First-principles data

Within HSE06 + spin-orbit coupling, GaP₀.₈₇₅As₀.₁₂₅/Ga₀.₈₁₂₅In₀.₁₈₇₅As, strained to GaAs (001) is found to have an electron barrier from the first layer into the second of -0.272 eV, a hole barrier from the first layer into the second of -0.309 eV, a calculated first layer's gap of 1.61 eV and a calculated second layer's gap of 1.03 eV.
Within HSE06 + spin-orbit coupling, InP/Ga₀.₁₂₅In₀.₈₇₅P, strained to InP (001) is found to have an electron barrier from the first layer into the second of 0.00783 eV, a hole barrier from the first layer into the second of -0.0468 eV, a calculated first layer's gap of 1.38 eV and a calculated second layer's gap of 1.35 eV.
InP/In0.75Al0.25P on In0.75Al0.25P(001) was studied in HSE06 + spin-orbit coupling, where its electron barrier from the first layer into the second equals 0.346 eV, its hole barrier from the first layer into the second equals 0.207 eV, its calculated first layer's gap equals 1.41 eV and its calculated second layer's gap equals 1.96 eV.
InAs/AlSb₀.₆₈₇₅As₀.₃₁₂₅, strained to GaSb (001) was studied in HSE06 + spin-orbit coupling, where its electron barrier from the first layer into the second equals 1.20 eV, its hole barrier from the first layer into the second equals -0.0959 eV, its calculated first layer's gap equals 0.263 eV and its calculated second layer's gap equals 1.37 eV.
Within a dielectric-dependent hybrid + spin-orbit coupling, β-AlGaO₃/β-Ga₁.₂₅Al₀.₇₅O₃, strained to β-Ga₂O₃ (001) is found to have an electron barrier from the first layer into the second of -0.261 eV, a calculated first layer's gap of 6.04 eV and a calculated second layer's gap of 5.71 eV.
Within HSE06 + spin-orbit coupling, In₀.₈₁₂₅Al₀.₁₈₇₅As₀.₇₅P₀.₂₅/InP, strained to InP (001) is found to have an electron barrier from the first layer into the second of 0.0962 eV, a hole barrier from the first layer into the second of 0.302 eV, a calculated first layer's gap of 0.986 eV and a calculated second layer's gap of 1.38 eV.
GaSb₀.₂₅As₀.₇₅/Al₀.₉₃₇₅Ga₀.₀₆₂₅As₀.₄₃₇₅Sb₀.₅₆₂₅, strained to InP (001) was studied in HSE06 + spin-orbit coupling, where its electron barrier from the first layer into the second equals 0.605 eV, its hole barrier from the first layer into the second equals 0.277 eV, its calculated first layer's gap equals 0.600 eV and its calculated second layer's gap equals 1.48 eV.
Within HSE06 + spin-orbit coupling, Ga₀.₈₇₅In₀.₁₂₅As/Al₀.₃₇₅In₀.₆₂₅P, strained to InP (001) is found to have an electron barrier from the first layer into the second of 0.691 eV, a hole barrier from the first layer into the second of 0.630 eV, a calculated first layer's gap of 0.616 eV and a calculated second layer's gap of 1.94 eV.
Within HSE06 + spin-orbit coupling, Cd₀.₆₈₇₅Zn₀.₃₁₂₅Se/Cd₀.₆₈₇₅Mg₀.₃₁₂₅S₀.₃₇₅Se₀.₆₂₅, strained to InP (001) is found to have an electron barrier from the first layer into the second of 0.191 eV, a hole barrier from the first layer into the second of 0.399 eV, a calculated first layer's gap of 1.56 eV and a calculated second layer's gap of 2.15 eV.
Ga0.8125Al0.1875N/In0.125Al0.8125Ga0.0625N, strained to Ga0.8125Al0.1875N (0001) was studied in HSE06 + spin-orbit coupling, where its electron barrier from the first layer into the second equals 0.345 eV, its calculated first layer's gap equals 3.60 eV and its calculated second layer's gap equals 4.26 eV.
Within HSE06 + spin-orbit coupling, Al₀.₃₇₅In₀.₆₂₅As/Ga₀.₆₂₅In₀.₃₇₅Sb, strained to InAs (001) is found to have an electron barrier from the first layer into the second of 0.320 eV, a hole barrier from the first layer into the second of -0.820 eV, a calculated first layer's gap of 0.845 eV and a calculated second layer's gap of 0.345 eV.
AlAs/In0.125Al0.875As on GaAs(001) was studied in HSE06 + spin-orbit coupling, where its electron barrier from the first layer into the second equals 0.0368 eV, its hole barrier from the first layer into the second equals -0.139 eV, its calculated first layer's gap equals 1.97 eV and its calculated second layer's gap equals 1.87 eV.
Within HSE06 + spin-orbit coupling, Ga₀.₀₆₂₅Al₀.₉₃₇₅As/In₀.₅Al₀.₅As₀.₃₇₅P₀.₆₂₅, strained to Al₀.₇₅Ga₀.₂₅As (001) is found to have an electron barrier from the first layer into the second of 0.0777 eV, a hole barrier from the first layer into the second of -0.0464 eV, a calculated first layer's gap of 1.99 eV and a calculated second layer's gap of 2.02 eV.
Within a dielectric-dependent hybrid + spin-orbit coupling, NaNbO₃/BaTiO₃, strained to BaTiO₃ (001) (remark: this method failed a lab check: barrier for electrons) is found to have an electron barrier from the first layer into the second of 0.183 eV.
MgS/MgS₀.₇₅Se₀.₀₆₂₅Te₀.₁₈₇₅, strained to MgS₀.₇₅Se₀.₀₆₂₅Te₀.₁₈₇₅ (001) was studied in HSE06 + spin-orbit coupling, where its electron barrier from the first layer into the second equals -0.0538 eV, its hole barrier from the first layer into the second equals -0.955 eV, its calculated first layer's gap equals 4.34 eV and its calculated second layer's gap equals 3.33 eV.
Si0.6875Ge0.3125/Ge on Si(110) was studied in HSE06 + spin-orbit coupling, where its electron barrier from the first layer into the second equals 0.0773 eV, its hole barrier from the first layer into the second equals -0.752 eV, its calculated first layer's gap equals 0.848 eV and its calculated second layer's gap equals 0.173 eV.